a free-standing (001) film of 2 cation layers cut from tetragonal (P42/nmc) HfO2, indexed on a 3.6 × 3.6 × 5.2 Å cell, bare, held to its symmetry | r2SCAN+rVV10 (remark: not checked against measurements; keeps its phase only while its symmetry is held) | surface energy (mean of both faces) 1.63 J/m² | energy relative to the bulk monoclinic (P21/c) phase 1423.4 meV per cation | energy above the lowest structure found for this film 9 meV per cation | magnitude of the difference between its faces' vacuum levels 0.00 eV
freestanding ZrO₂ membrane with (111) faces and 10 cation layers, derived from the polar oIII polymorph (Pca2_1), polarization along c, 1 OH⁻ adsorbed on the positive surface and 1 H⁺ on the negative surface per 46 Å² cell | r2SCAN+rVV10 (remark: not checked against measurements) | surface energy (mean of both faces, relative to the crystal and free H2O at 0 K) 1.17 J/m² | energy relative to the bulk monoclinic (P21/c) phase and free H2O at 0 K 201.5 meV per cation | energy of the crystal that it was cut from relative to the bulk monoclinic (P21/c) phase 34.8 meV per cation | energy change from the bare film (per pair of charges put on the faces, taking up H2O, negative if favorable) -3.288 eV
freestanding Hf₀.₅Zr₀.₅O₂ membrane with (111) faces and 4 cation layers, derived from the polar oIII polymorph (Pca2_1), c-axis polarization, alternating hafnium and zirconium planes, uptake of 4 H₂O per face, negative face gaining 1 H⁺ from the positive face, both per 45 Å² cell | LDA on r2SCAN+rVV10 geometries (remark: not checked against measurements) | surface energy (mean of both faces, relative to the crystal and free H2O at 0 K) -0.73 J/m² | energy relative to the bulk monoclinic (P21/c) phase and free H2O at 0 K -216.0 meV per cation | energy of the crystal that it was cut from relative to the bulk monoclinic (P21/c) phase 43.3 meV per cation | energy change from the bare film (per cell, taking up H2O, negative if favorable) -13.003 eV